Calculated properties

gaseous Sb(OMe), name: methoxoantimony by ωB97M-V//ωB97X-D3(BJ) (remark: not checked against measurements) => vertical ionization potential 7.87 eV, adiabatic ionisation energy 7.69 eV, EA_v 1.06 eV, adiabatic electron affinity (EA_a) 1.18 eV, vertical detachment energy of the anion 1.23 eV
the reactant complex of the gas-phase reaction MoO2Br2 + SiH(NH2)3 → MoH(O)(OSi(NH2)3)Br2, singlet; second reactant: a molecular model of a hydride on nitride; surface modeled: silicon nitride by ωB97M-V//ωB97X-D3(BJ) (remark: not checked against measurements) => 298 K enthalpy referenced to the isolated reactants -66.3 kJ/mol